formula & case & functional & remark & log10 k (s⁻¹) for barrier crossing from the adsorbed state, 300 °C & log10 k (s⁻¹) for barrier crossing from the adsorbed state, 400 °C \\
\hline
amorphous InGaZnO$_4$ surface bearing 6.9 OH groups per nm² & reaction O-AlMe2* + H2O → O-AlMe(OH)* + CH4 (co-reactant's ligand exchange; following O-H* + AlMe3 → O-AlMe2* + CH4; the grafted Al is bonded to one O and one OH of the surface), 1.16 nm² slab cell & transition-state theory on rev-vdW-DF2//r²SCAN+rVV10 & r2SCAN+rVV10 missed its lab check on barriers; one patch of a glass that a learned potential made; other bonds change too; the barrier may be largely the molecule's release from another site & 5.8 & 6.8 \\